manganese chloride (#12), +2.25% shear deformation between [100] and [010] by DFT (LDA) -> largest single-site spin moment (m_max) 4.305 μ_B